First-principles data

Crystal & Space group & Theory & net spin moment [μB per atom] \\
\hline
Mg2 Po1 Te1 & P3m1 & r2SCAN meta-GGA & 0.00 \\